| compound | space group | method | σ_abs/V for a small spherical nanoparticle in water at λ = 400–700 nm [μm²/μm³] | σ_abs/V for a small spherical nanoparticle in water at λ = 700–1350 nm [μm²/μm³] |
|---|---|---|---|---|
| La8MgZn2 | C2/m, monoclinic | r²SCAN | 16 | 3.6 |
| Sc5CN4 | I4/m | r²SCAN | 18 | 10 |
| YAsS | P4/nmm, tetragonal | r²SCAN | 25 | 3.8 |
| Sc5MgRu4 | P4/mmm, tetragonal | r²SCAN | 16 | 8.6 |
| Mg3Au4Ga4 | Immm, orthorhombic | r²SCAN | 13 | 3.4 |
| AgAuTe2 | Immm, orthorhombic | r2SCAN+rVV10 | 18 | 8.0 |
| Sr2Pd3In6 | P-62m | r²SCAN | 26 | 3.8 |
| VRh6Pt5 | Cmmm | r²SCAN | 7.2 | 1.8 |